Simulation summary

Task: estimate the transition-state theory on r²SCAN+rVV10 result for the reaction MoCl5 → MoCl4* + Cl* at a full inhibitor layer of (dimethylamino)trimethylsilane (bound by SiMe3(NMe2) → SiC3H9* + C2H6N*; 0.7 per nm²) on dehydrated a-SiO2 (1.4 free OH nm⁻², strained and exposed Si) (1.45 nm² cell, gas at 10 Pa) (remark: not checked against measurements; one patch of a glass that a learned potential made; the slab has a lower form; with estimated vibrations).
Answer: Arrhenius activation energy referenced to the adsorbed state at 400 °C 0.96 eV, log10 of the frequency factor for reaction of the adsorbed molecule in s⁻¹ at 400 °C 11.6, log10 k_fwd (k_fwd in s⁻¹, adsorbed reactant) at 400 °C 4.5, base-10 logarithm of the reverse rate coefficient in s⁻¹ at 400 °C 1.9 and base-10 logarithm of the per-site forward rate in s⁻¹ at 400 °C, assuming no reverse reaction -2.5